Computed values

DFT-HSE06 predicts that Ca2Mn2Si4O11(OH)4·2H2O (space group C2) has a theoretical energy gap of 3.18 eV.